First-principles data

According to PET-OMat-S (machine-learned potential), orthorhombic O9TeW2 in Cmmm (remark: without LO-TO splitting) has a highest zone-center phonon frequency of 944 cm⁻¹.
According to PBE, rutile ZnF2 in P42/mnm has a lowest optical phonon at the zone centre (negative if imaginary) of 71.41 cm⁻¹, a mean electronic relative permittivity of 2.567 and a long-wavelength refractive index (mean over directions) of 1.602. In the lab, ZnF2 (P42/mnm) shows a refractive index of 1.497 (rutile, single crystal).
At the r²SCAN level, a sheet of SSeW (remark: doubtful) shows an electron affinity of 4.22 eV.
According to LDA, trigonal GaN4Y3 in P3m1 (remark: doubtful: it relaxed to a cell whose proportions differ from the given one's by over 8%) has a calculated band gap of 0.86 eV.
At the PBE level, chalcopyrite copper aluminum disulfide (+2% uniaxial strain along [100]) shows a lattice constant c of 10.47 Å, a density of 3.401 g/cm³, a mean distance to the nearest neighbour of 2.295 Å, a shortest distance from S to its first shell of neighbours of 2.283 Å, a longest distance from S to its first shell of neighbours of 2.331 Å and a mean transverse strain of -0.721 %. As measured, unstrained CuAlS2 (chalcopyrite, I-42d) has a = 5.323, c = 10.44 Å (298 K) and a density of 3.47 g/cm³.
According to PBEsol, orthorhombic MgO4Zn3 in Amm2 (-2.4% uniaxial strain along [010]) has a volume of 11.8 Å³ per atom.
According to PBE, monoclinic AlCo2CuO4 in C2/m has a volume of 10.4 Å³ per atom.
According to PET-OMat-S (machine-learned potential), trigonal CaCu2Sb2Sr in P-3m1 has a lowest optical phonon at the zone centre (negative if imaginary) of 45.04 cm⁻¹.